Relaxed structures from a DFT study of Bi at the Σ7 (321)[-111] symmetric tilt grain boundary in bcc Mo

They can include metastable forms and reference structures, such as a clean host or a free molecule. Learned potentials proposed many of the starting structures, and made any amorphous part.

A periodic cell (BiMo149), relaxed in r2SCAN with the first 20 atoms held:
150
Lattice="7.2764 6.8065 0 -6.3669 6.8065 0 0 0 25.7458" pbc="T T T"
Mo -0.894 1.156 0.536
Mo -4.533 7.961 0.536
Mo -1.804 7.962 0.536
Mo 0.925 7.962 0.536
Mo 3.654 7.962 0.536
Mo -1.869 3.673 0.943
Mo 0.859 3.672 0.943
Mo 3.588 3.673 0.943
Mo -0.05 10.479 0.943
Mo 2.678 10.479 0.943
Mo 0.036 1.312 23.963
Mo -3.602 8.119 23.963
Mo -0.873 8.119 23.963
Mo 1.855 8.119 23.963
Mo 4.584 8.119 23.963
Mo -2.767 5.698 24.999
Mo -0.039 5.698 24.999
Mo 2.69 5.698 24.999
Mo 5.419 5.698 24.999
Mo 1.78 12.504 24.999
Mo -5.469 5.99 2.035
Mo -2.741 5.991 2.036
Mo -0.011 5.991 2.036
Mo 2.718 5.992 2.036
Mo 5.446 5.992 2.037
Mo -0.015 1.675 2.893
Mo -3.652 8.48 2.891
Mo -0.924 8.481 2.89
Mo 1.805 8.481 2.891
Mo 4.534 8.482 2.893
Mo -3.644 4.06 3.627
Mo -0.916 4.061 3.626
Mo 1.814 4.06 3.627
Mo -1.824 10.866 3.625
Mo 0.905 10.867 3.626
Mo -4.571 6.489 4.529
Mo -1.842 6.489 4.527
Mo 0.886 6.491 4.526
Mo 3.615 6.491 4.526
Mo 6.344 6.489 4.527
Mo -1.841 2.123 5.361
Mo 0.887 2.123 5.356
Mo -2.751 8.928 5.358
Mo -0.019 8.929 5.357
Mo 2.708 8.93 5.36
Mo -2.739 4.536 6.18
Mo -0.011 4.535 6.18
Mo 2.718 4.539 6.176
Mo -0.919 11.346 6.175
Mo 1.808 11.345 6.178
Mo -0.015 0.174 7.038
Mo -3.654 6.977 7.035
Mo -0.924 6.975 7.03
Mo 1.807 6.978 7.029
Mo 4.534 6.979 7.035
Mo -0.922 2.594 7.898
Mo 1.811 2.596 7.903
Mo -1.824 9.401 7.884
Mo 0.899 9.401 7.89
Mo 3.625 9.402 7.9
Mo -4.555 5.003 8.689
Mo -1.827 5.002 8.691
Mo 0.899 5.013 8.687
Mo 3.629 5.015 8.677
Mo -0.001 11.819 8.685
Mo -2.724 7.449 9.533
Mo 0.011 7.453 9.531
Mo 2.72 7.47 9.548
Mo -5.464 7.458 9.557
Mo 5.444 7.46 9.556
Mo 2.73 3.041 10.421
Mo -0.897 9.853 10.439
Mo -2.727 3.046 10.505
Mo -0.003 3.037 10.482
Mo 1.82 9.85 10.488
Mo -3.676 5.432 11.099
Mo -0.937 5.435 11.109
Mo 1.785 5.451 11.088
Mo 4.517 5.466 11.074
Mo 0.877 12.254 11.099
Mo -1.77 7.822 11.995
Mo -0.896 1.087 12.108
Mo -4.557 7.869 12.066
Mo 0.939 7.923 12.107
Mo 3.657 7.91 12.111
Mo -2.768 5.709 13.43
Mo -0.026 5.737 13.437
Mo 5.437 5.719 13.433
Mo 2.68 5.8 13.44
Mo 1.785 12.529 13.427
Bi -2.74 9.99 13.514
Mo -1.792 3.182 13.795
Mo 0.769 3.205 13.805
Mo 0.167 9.963 13.828
Mo 2.744 9.988 13.783
Mo 6.353 7.65 14.922
Mo -4.563 7.68 14.916
Mo 0.921 7.666 14.946
Mo 3.641 7.676 14.934
Mo -1.804 7.633 14.969
Mo -3.637 5.155 15.776
Mo -0.918 5.167 15.785
Mo 1.812 5.176 15.827
Mo 4.553 5.167 15.813
Mo 0.924 11.964 15.784
Mo -0.014 2.77 16.522
Mo 1.825 9.576 16.54
Mo 4.546 9.581 16.517
Mo 2.719 2.773 16.554
Mo -0.905 9.58 16.563
Mo -5.446 7.138 17.411
Mo -2.713 7.137 17.425
Mo 0.018 7.132 17.442
Mo 2.742 7.143 17.438
Mo 5.469 7.127 17.422
Mo -1.812 4.69 18.259
Mo 0.914 4.697 18.264
Mo 3.652 4.695 18.274
Mo 0.021 11.498 18.266
Mo 2.743 11.497 18.262
Mo -0.904 2.269 19.076
Mo 1.826 2.27 19.069
Mo -1.814 9.077 19.085
Mo 0.914 9.076 19.081
Mo 3.647 9.072 19.078
Mo -3.633 6.63 19.928
Mo -0.903 6.627 19.939
Mo 1.827 6.628 19.942
Mo 4.558 6.627 19.936
Mo 0.918 13.438 19.931
Mo -2.719 4.195 20.801
Mo 0.01 4.19 20.8
Mo 2.738 4.193 20.803
Mo -0.896 11 20.805
Mo 1.832 11 20.801
Mo 0.91 1.781 21.584
Mo -2.729 8.588 21.579
Mo 0.003 8.589 21.582
Mo 2.733 8.589 21.582
Mo 5.46 8.588 21.58
Mo -4.549 6.113 22.439
Mo -1.821 6.112 22.439
Mo 0.908 6.112 22.444
Mo 3.637 6.112 22.444
Mo 6.367 6.111 22.442
Mo -0.919 3.731 23.41
Mo 1.81 3.731 23.411
Mo -1.828 10.537 23.413
Mo 0.902 10.538 23.413
Mo 3.629 10.538 23.412

A periodic cell (BiMo149), relaxed in r2SCAN with the first 20 atoms held:
150
Lattice="7.2764 6.8065 0 -6.3669 6.8065 0 0 0 25.7458" pbc="T T T"
Mo -0.894 1.156 0.536
Mo -4.533 7.961 0.536
Mo -1.804 7.962 0.536
Mo 0.925 7.962 0.536
Mo 3.654 7.962 0.536
Mo -1.869 3.673 0.943
Mo 0.859 3.672 0.943
Mo 3.588 3.673 0.943
Mo -0.05 10.479 0.943
Mo 2.678 10.479 0.943
Mo 0.036 1.312 23.963
Mo -3.602 8.119 23.963
Mo -0.873 8.119 23.963
Mo 1.855 8.119 23.963
Mo 4.584 8.119 23.963
Mo -2.767 5.698 24.999
Mo -0.039 5.698 24.999
Mo 2.69 5.698 24.999
Mo 5.419 5.698 24.999
Mo 1.78 12.504 24.999
Mo -5.468 6.004 2.037
Mo -2.736 6.001 2.032
Mo -0.011 6.002 2.036
Mo 2.718 6.002 2.035
Mo 5.446 6.004 2.037
Mo -0.015 1.695 2.888
Mo -3.652 8.499 2.89
Mo -0.926 8.498 2.888
Mo 1.805 8.497 2.887
Mo 4.534 8.5 2.888
Mo -3.641 4.08 3.624
Mo -0.912 4.078 3.628
Mo 1.815 4.079 3.626
Mo -1.823 10.884 3.624
Mo 0.905 10.883 3.622
Mo -4.568 6.515 4.517
Mo -1.84 6.514 4.527
Mo 0.89 6.514 4.524
Mo 3.616 6.515 4.524
Mo 6.347 6.516 4.521
Mo 0.894 2.148 5.365
Mo -1.836 2.154 5.355
Mo -2.748 8.956 5.363
Mo -0.016 8.957 5.355
Mo 2.715 8.957 5.352
Mo -2.734 4.573 6.178
Mo -0.003 4.571 6.18
Mo 2.721 4.573 6.173
Mo -0.915 11.379 6.169
Mo 1.816 11.38 6.173
Mo -0.006 0.215 7.029
Mo -3.644 7.012 7.035
Mo -0.911 7.01 7.03
Mo 1.807 7.014 7.037
Mo 4.542 7.015 7.029
Mo -0.918 2.64 7.904
Mo 1.805 2.646 7.911
Mo -1.829 9.445 7.882
Mo 0.919 9.439 7.871
Mo 3.633 9.439 7.892
Mo -4.551 5.042 8.677
Mo -1.818 5.043 8.677
Mo 0.919 5.043 8.69
Mo 3.637 5.061 8.671
Mo 0.006 11.863 8.661
Mo -5.468 7.508 9.546
Mo -2.751 7.501 9.506
Mo 0.01 7.51 9.539
Mo 2.744 7.513 9.535
Mo 5.459 7.518 9.552
Mo -0.832 9.966 10.343
Mo -2.712 3.087 10.514
Mo 0 3.108 10.503
Mo 2.718 3.094 10.505
Mo 1.879 9.914 10.485
Mo -3.682 5.506 11.078
Mo -0.94 5.484 11.063
Mo 1.801 5.506 11.083
Mo 4.516 5.509 11.077
Mo 0.871 12.302 11.074
Mo -0.851 1.123 12.119
Mo -4.63 7.909 12.118
Mo 3.707 7.935 12.127
Mo 1.135 7.966 12.131
Bi -1.725 8.093 12.194
Mo -2.767 5.628 13.426
Mo 2.704 5.648 13.421
Mo -0.018 5.651 13.417
Mo 5.442 5.658 13.406
Mo 1.797 12.458 13.405
Mo -1.811 3.156 13.831
Mo 0.892 3.173 13.851
Mo 0.054 9.963 13.927
Mo 2.749 9.962 13.874
Mo -2.794 10.035 14.022
Mo -4.573 7.595 14.948
Mo 0.903 7.609 14.938
Mo 3.63 7.617 14.931
Mo 6.346 7.609 14.913
Mo -1.832 7.593 15.001
Mo -3.64 5.112 15.782
Mo -0.907 5.117 15.789
Mo 1.804 5.137 15.802
Mo 4.545 5.131 15.794
Mo 0.906 11.915 15.78
Mo -0.022 2.733 16.521
Mo 2.703 2.742 16.528
Mo 1.813 9.535 16.545
Mo 4.535 9.536 16.53
Mo -0.914 9.537 16.565
Mo -5.457 7.102 17.425
Mo -2.729 7.098 17.432
Mo 0.004 7.1 17.44
Mo 2.73 7.102 17.43
Mo 5.464 7.101 17.423
Mo -1.816 4.656 18.265
Mo 0.911 4.656 18.271
Mo 3.64 4.662 18.269
Mo 0.005 11.465 18.264
Mo 2.733 11.465 18.266
Mo -0.914 2.236 19.079
Mo 1.81 2.235 19.083
Mo -1.828 9.047 19.084
Mo 0.908 9.045 19.089
Mo 3.637 9.044 19.082
Mo -3.64 6.6 19.942
Mo -0.911 6.601 19.939
Mo 1.821 6.602 19.94
Mo 4.55 6.601 19.936
Mo 0.909 13.407 19.938
Mo -2.724 4.173 20.806
Mo 0.003 4.175 20.808
Mo 2.732 4.174 20.808
Mo -0.906 10.979 20.808
Mo 1.823 10.978 20.804
Mo 0.907 1.764 21.579
Mo -2.731 8.57 21.584
Mo -0.002 8.57 21.583
Mo 2.729 8.568 21.582
Mo 5.456 8.571 21.581
Mo -4.551 6.1 22.443
Mo -1.823 6.099 22.445
Mo 0.904 6.1 22.446
Mo 3.634 6.1 22.445
Mo 6.362 6.1 22.444
Mo -0.92 3.724 23.414
Mo 1.809 3.725 23.415
Mo -1.828 10.532 23.415
Mo 0.901 10.532 23.416
Mo 3.628 10.531 23.413

A periodic cell (BiMo149), relaxed in r2SCAN with the first 20 atoms held:
150
Lattice="7.2764 6.8065 0 -6.3669 6.8065 0 0 0 25.7458" pbc="T T T"
Mo -0.894 1.156 0.536
Mo -4.533 7.961 0.536
Mo -1.804 7.962 0.536
Mo 0.925 7.962 0.536
Mo 3.654 7.962 0.536
Mo -1.869 3.673 0.943
Mo 0.859 3.672 0.943
Mo 3.588 3.673 0.943
Mo -0.05 10.479 0.943
Mo 2.678 10.479 0.943
Mo 0.036 1.312 23.963
Mo -3.602 8.119 23.963
Mo -0.873 8.119 23.963
Mo 1.855 8.119 23.963
Mo 4.584 8.119 23.963
Mo -2.767 5.698 24.999
Mo -0.039 5.698 24.999
Mo 2.69 5.698 24.999
Mo 5.419 5.698 24.999
Mo 1.78 12.504 24.999
Mo -5.474 6.017 2.038
Mo -2.746 6.017 2.041
Mo -0.015 6.016 2.035
Mo 2.713 6.017 2.038
Mo 5.442 6.017 2.038
Mo -0.021 1.718 2.885
Mo -3.663 8.526 2.891
Mo -0.931 8.525 2.887
Mo 1.798 8.526 2.887
Mo 4.528 8.527 2.887
Mo -3.65 4.109 3.628
Mo -0.921 4.104 3.631
Mo 1.809 4.109 3.63
Mo -1.827 10.915 3.625
Mo 0.901 10.915 3.629
Mo -4.578 6.557 4.533
Mo -1.849 6.554 4.523
Mo 0.877 6.555 4.521
Mo 3.612 6.554 4.524
Mo 6.34 6.558 4.529
Mo -1.842 2.2 5.364
Mo 0.888 2.198 5.374
Mo -2.754 9.004 5.356
Mo -0.031 9.007 5.363
Mo 2.708 9.003 5.361
Mo -2.75 4.622 6.182
Mo -0.024 4.627 6.177
Mo 2.711 4.623 6.163
Mo -0.92 11.428 6.17
Mo 1.806 11.428 6.177
Mo -0.024 0.265 7.044
Mo -3.659 7.069 7.036
Mo -0.931 7.07 7.028
Mo 1.798 7.082 7.018
Mo 4.525 7.062 7.036
Mo -0.933 2.693 7.906
Mo 1.788 2.699 7.888
Mo -1.845 9.508 7.886
Mo 0.895 9.504 7.888
Mo 3.622 9.506 7.913
Mo 0.883 5.122 8.632
Mo 3.621 5.134 8.636
Mo -4.564 5.1 8.683
Mo -1.842 5.109 8.676
Mo -0.001 11.922 8.667
Mo -2.734 7.552 9.533
Mo -0.015 7.593 9.526
Mo 2.716 7.609 9.543
Mo -5.464 7.595 9.563
Mo 5.445 7.582 9.56
Mo -2.71 3.145 10.549
Mo -0.774 9.939 10.501
Mo -0.057 3.172 10.557
Mo 1.831 9.954 10.551
Bi 2.796 3.178 10.93
Mo 4.5 5.582 11.04
Mo 1.736 5.71 11.027
Mo -3.688 5.555 11.061
Mo -0.961 5.595 11.059
Mo 0.85 12.379 11.058
Mo -0.912 1.102 12.142
Mo 3.676 7.942 12.14
Mo -1.777 7.899 12.153
Mo 0.945 7.94 12.158
Mo -4.603 7.792 12.265
Mo -2.737 5.546 13.391
Mo -0.007 5.554 13.381
Mo 2.707 5.567 13.403
Mo 5.426 5.557 13.383
Mo 1.798 12.337 13.384
Mo -1.797 3.071 13.891
Mo 0.014 9.878 13.906
Mo 2.762 9.866 13.876
Mo 0.91 3.063 13.952
Mo -2.701 9.862 13.99
Mo -1.812 7.519 14.934
Mo 0.913 7.538 14.926
Mo 3.637 7.529 14.916
Mo 6.368 7.514 14.914
Mo -4.537 7.509 14.964
Mo -3.631 5.053 15.777
Mo -0.902 5.067 15.776
Mo 1.824 5.064 15.783
Mo 4.557 5.063 15.78
Mo 0.913 11.858 15.782
Mo 0.003 2.666 16.523
Mo 2.736 2.665 16.549
Mo -0.9 9.47 16.549
Mo 1.819 9.472 16.533
Mo 4.552 9.471 16.528
Mo -5.441 7.041 17.427
Mo -2.708 7.04 17.435
Mo 0.018 7.042 17.429
Mo 2.745 7.044 17.421
Mo 5.474 7.046 17.417
Mo -1.801 4.604 18.261
Mo 0.925 4.606 18.263
Mo 3.655 4.61 18.263
Mo 0.016 11.414 18.262
Mo 2.745 11.412 18.261
Mo -0.904 2.192 19.079
Mo 1.825 2.195 19.08
Mo -1.811 9.001 19.082
Mo 0.92 9.001 19.081
Mo 3.645 8.999 19.076
Mo -3.627 6.562 19.935
Mo -0.897 6.563 19.935
Mo 1.83 6.563 19.934
Mo 4.558 6.563 19.933
Mo 0.919 13.369 19.933
Mo -2.716 4.143 20.803
Mo 0.012 4.144 20.805
Mo 2.741 4.143 20.806
Mo 1.832 10.95 20.803
Mo -0.897 10.95 20.804
Mo 0.915 1.736 21.579
Mo -2.723 8.543 21.58
Mo 0.006 8.543 21.58
Mo 2.735 8.543 21.578
Mo 5.463 8.543 21.576
Mo -4.549 6.082 22.445
Mo -1.82 6.083 22.446
Mo 0.908 6.083 22.446
Mo 3.637 6.084 22.445
Mo 6.366 6.084 22.444
Mo -0.916 3.715 23.416
Mo 1.813 3.716 23.416
Mo -1.825 10.523 23.416
Mo 0.903 10.523 23.416
Mo 3.632 10.523 23.416

A periodic cell (BiMo149), relaxed in r2SCAN with the first 20 atoms held:
150
Lattice="7.2764 6.8065 0 -6.3669 6.8065 0 0 0 25.7458" pbc="T T T"
Mo -0.894 1.156 0.536
Mo -4.533 7.961 0.536
Mo -1.804 7.962 0.536
Mo 0.925 7.962 0.536
Mo 3.654 7.962 0.536
Mo -1.869 3.673 0.943
Mo 0.859 3.672 0.943
Mo 3.588 3.673 0.943
Mo -0.05 10.479 0.943
Mo 2.678 10.479 0.943
Mo 0.036 1.312 23.963
Mo -3.602 8.119 23.963
Mo -0.873 8.119 23.963
Mo 1.855 8.119 23.963
Mo 4.584 8.119 23.963
Mo -2.767 5.698 24.999
Mo -0.039 5.698 24.999
Mo 2.69 5.698 24.999
Mo 5.419 5.698 24.999
Mo 1.78 12.504 24.999
Mo -5.479 5.969 2.035
Mo -2.751 5.968 2.036
Mo -0.023 5.968 2.035
Mo 2.706 5.97 2.037
Mo 5.435 5.969 2.035
Mo -0.025 1.634 2.895
Mo -3.664 8.442 2.896
Mo -0.934 8.441 2.895
Mo 1.795 8.441 2.895
Mo 4.524 8.441 2.894
Mo -3.659 4.015 3.626
Mo -0.93 4.013 3.625
Mo 1.798 4.015 3.625
Mo -1.84 10.822 3.623
Mo 0.89 10.822 3.621
Mo -4.59 6.431 4.53
Mo -1.86 6.431 4.527
Mo 0.867 6.431 4.527
Mo 3.596 6.431 4.527
Mo 6.325 6.431 4.528
Mo -1.861 2.054 5.363
Mo 0.866 2.055 5.365
Mo -2.772 8.861 5.359
Mo -0.041 8.861 5.359
Mo 2.689 8.86 5.359
Mo -2.765 4.46 6.181
Mo -0.04 4.462 6.18
Mo 2.689 4.462 6.179
Mo -0.949 11.268 6.178
Mo 1.781 11.266 6.182
Mo -0.047 0.075 7.034
Mo -3.686 6.88 7.028
Mo -0.956 6.88 7.032
Mo 1.777 6.882 7.03
Mo 4.505 6.881 7.035
Mo -0.962 2.491 7.893
Mo 1.762 2.491 7.887
Mo -1.875 9.302 7.881
Mo 0.862 9.3 7.878
Mo 3.591 9.299 7.888
Mo -1.865 4.899 8.706
Mo 0.859 4.9 8.7
Mo 3.588 4.909 8.701
Mo -0.045 11.71 8.703
Mo 2.683 11.71 8.7
Mo -5.503 7.336 9.547
Mo -2.778 7.331 9.533
Mo -0.04 7.33 9.526
Mo 2.683 7.333 9.543
Mo 5.415 7.336 9.55
Mo 1.763 9.745 10.446
Mo -0.967 9.751 10.42
Mo -0.08 2.941 10.483
Mo 2.646 2.953 10.463
Mo 4.481 9.746 10.468
Mo -3.688 5.306 11.169
Mo -0.959 5.309 11.167
Mo 1.752 5.327 11.159
Mo 4.491 5.327 11.157
Mo 0.854 12.113 11.161
Mo -1.881 7.798 11.946
Mo -4.625 7.791 12.032
Mo 0.857 7.812 12.026
Mo 3.585 7.813 12.051
Mo 6.303 7.8 12.062
Mo 3.51 3.377 13.016
Mo -0.025 10.119 13.09
Mo 0.818 3.305 13.246
Mo 2.682 10.084 13.2
Mo -1.882 3.284 13.311
Mo -2.811 5.766 13.496
Mo -0.065 5.819 13.504
Mo 2.668 5.799 13.495
Mo 5.419 5.799 13.509
Mo 1.767 12.582 13.503
Bi -1.716 8.059 14.751
Mo -0.838 1.027 14.888
Mo -4.602 7.788 14.893
Mo 3.715 7.838 14.888
Mo 1.132 7.889 14.882
Mo -3.65 5.221 15.816
Mo -0.908 5.243 15.826
Mo 1.837 5.252 15.81
Mo 4.556 5.257 15.822
Mo 0.906 12.046 15.82
Mo 0.024 2.89 16.504
Mo 2.756 2.856 16.521
Mo 4.595 9.663 16.519
Mo 1.907 9.688 16.555
Mo -0.789 9.725 16.673
Mo -5.425 7.218 17.402
Mo -2.7 7.204 17.435
Mo 0.051 7.217 17.419
Mo 2.78 7.223 17.42
Mo 5.498 7.232 17.406
Mo -1.787 4.762 18.267
Mo 0.954 4.762 18.252
Mo 3.672 4.776 18.269
Mo 0.047 11.59 18.291
Mo 2.765 11.572 18.27
Mo -0.878 2.339 19.067
Mo 1.844 2.345 19.052
Mo -1.788 9.141 19.086
Mo 0.957 9.137 19.104
Mo 3.673 9.137 19.085
Mo -3.606 6.692 19.922
Mo -0.876 6.684 19.931
Mo 1.841 6.687 19.924
Mo 4.574 6.689 19.933
Mo 0.94 13.505 19.931
Mo -2.7 4.238 20.795
Mo 0.029 4.236 20.79
Mo 2.752 4.236 20.795
Mo -0.883 11.044 20.802
Mo 1.851 11.047 20.803
Mo 0.924 1.816 21.576
Mo -2.72 8.627 21.575
Mo 0.013 8.626 21.584
Mo 2.746 8.624 21.587
Mo 5.472 8.628 21.584
Mo -4.538 6.137 22.441
Mo -1.81 6.139 22.431
Mo 0.92 6.136 22.435
Mo 3.647 6.137 22.436
Mo 6.377 6.139 22.439
Mo -0.914 3.746 23.401
Mo 1.814 3.746 23.403
Mo -1.825 10.552 23.404
Mo 0.904 10.552 23.405
Mo 3.634 10.554 23.405

A periodic cell (BiMo150), relaxed in r2SCAN with the first 20 atoms held:
151
Lattice="7.2764 6.8065 0 -6.3669 6.8065 0 0 0 25.7458" pbc="T T T"
Mo -0.894 1.156 0.536
Mo -4.533 7.961 0.536
Mo -1.804 7.962 0.536
Mo 0.925 7.962 0.536
Mo 3.654 7.962 0.536
Mo -1.869 3.673 0.943
Mo 0.859 3.672 0.943
Mo 3.588 3.673 0.943
Mo -0.05 10.479 0.943
Mo 2.678 10.479 0.943
Mo 0.036 1.312 23.963
Mo -3.602 8.119 23.963
Mo -0.873 8.119 23.963
Mo 1.855 8.119 23.963
Mo 4.584 8.119 23.963
Mo -2.767 5.698 24.999
Mo -0.039 5.698 24.999
Mo 2.69 5.698 24.999
Mo 5.419 5.698 24.999
Mo 1.78 12.504 24.999
Mo -5.464 6 2.02
Mo -2.734 5.999 2.019
Mo -0.006 5.998 2.018
Mo 2.721 5.998 2.02
Mo 5.448 5.998 2.019
Mo -0.008 1.687 2.869
Mo -3.648 8.494 2.872
Mo -0.922 8.492 2.871
Mo 1.805 8.492 2.873
Mo 4.539 8.491 2.868
Mo -3.639 4.073 3.597
Mo -0.908 4.074 3.6
Mo 1.818 4.073 3.603
Mo -1.825 10.878 3.602
Mo 0.905 10.881 3.596
Mo -4.565 6.51 4.491
Mo -1.836 6.507 4.492
Mo 0.893 6.503 4.5
Mo 3.618 6.504 4.497
Mo 6.348 6.505 4.495
Mo -1.828 2.14 5.311
Mo 0.9 2.143 5.322
Mo -0.022 8.948 5.323
Mo 2.714 8.946 5.31
Mo -2.746 8.951 5.331
Mo -2.725 4.562 6.127
Mo 0.002 4.561 6.137
Mo 2.726 4.558 6.149
Mo -0.922 11.371 6.135
Mo 1.815 11.367 6.122
Mo -0.009 0.199 6.982
Mo -3.64 7.011 6.984
Mo -0.917 7 6.993
Mo 1.812 6.99 6.991
Mo 4.54 6.999 6.991
Mo -0.89 2.62 7.814
Mo 0.885 9.416 7.791
Mo 3.659 9.421 7.805
Mo 1.814 2.629 7.86
Mo -1.836 9.427 7.867
Mo -1.798 5.047 8.618
Mo -4.545 5.067 8.579
Mo -0.016 11.849 8.62
Mo 0.925 5.038 8.655
Mo 3.643 5.025 8.663
Mo -5.452 7.506 9.488
Mo -2.722 7.524 9.507
Mo -0.007 7.479 9.519
Mo 2.744 7.462 9.5
Mo 5.471 7.48 9.482
Mo 1.763 9.87 10.142
Mo -2.638 3.066 10.273
Mo 0.039 3.076 10.421
Mo 2.736 3.081 10.475
Mo -0.925 9.888 10.461
Mo -0.916 5.514 11.036
Mo -3.619 5.588 10.963
Mo 0.882 12.307 11.041
Mo 1.794 5.487 11.088
Mo 4.526 5.472 11.09
Mo -0.848 1.035 11.98
Mo 3.654 7.896 11.999
Mo -4.498 7.943 12.111
Mo -1.769 7.934 12.106
Mo 0.942 7.937 12.114
Mo 2.742 10.415 12.25
Mo -0.045 5.715 13.423
Mo 2.688 5.735 13.43
Mo 5.425 5.713 13.44
Mo -2.79 5.76 13.435
Mo 1.786 12.588 13.457
Bi -1.833 3.139 13.617
Mo 1.076 3.146 13.849
Mo -2.713 9.984 13.796
Mo 0.008 9.983 13.902
Mo 2.571 9.933 14.496
Mo -1.844 7.657 14.938
Mo 0.855 7.61 14.972
Mo 3.624 7.58 15.031
Mo 6.379 7.591 15.011
Mo -4.534 7.667 14.976
Mo 1.811 5.124 15.799
Mo 4.535 5.13 15.8
Mo -0.923 5.151 15.836
Mo -3.653 5.193 15.903
Mo 0.87 11.977 15.868
Mo -0.013 2.751 16.595
Mo 2.711 2.755 16.566
Mo -0.957 9.557 16.558
Mo 1.746 9.525 16.744
Mo 4.56 9.546 16.661
Mo -5.458 7.123 17.486
Mo -2.73 7.127 17.473
Mo -0.024 7.086 17.46
Mo 2.721 7.091 17.473
Mo 5.46 7.113 17.488
Mo -1.817 4.676 18.317
Mo 0.911 4.667 18.293
Mo 3.634 4.665 18.295
Mo -0.025 11.483 18.323
Mo 2.719 11.493 18.338
Mo -0.908 2.252 19.135
Mo 1.808 2.255 19.107
Mo 0.884 9.049 19.149
Mo -1.835 9.051 19.11
Mo 3.64 9.053 19.138
Mo -3.642 6.615 19.977
Mo -0.916 6.606 19.971
Mo 1.811 6.605 19.967
Mo 4.538 6.614 19.969
Mo 0.903 13.421 19.978
Mo -2.727 4.179 20.841
Mo 0.003 4.18 20.835
Mo 2.728 4.179 20.828
Mo -0.918 10.99 20.841
Mo 1.818 10.985 20.842
Mo 0.908 1.772 21.604
Mo -2.736 8.578 21.599
Mo -0.01 8.576 21.602
Mo 2.722 8.576 21.613
Mo 5.453 8.577 21.607
Mo -4.556 6.104 22.467
Mo -1.826 6.103 22.464
Mo 0.903 6.099 22.461
Mo 3.628 6.102 22.462
Mo 6.358 6.102 22.461
Mo -0.919 3.725 23.436
Mo 1.808 3.724 23.437
Mo -1.831 10.531 23.433
Mo 0.898 10.531 23.435
Mo 3.628 10.533 23.436
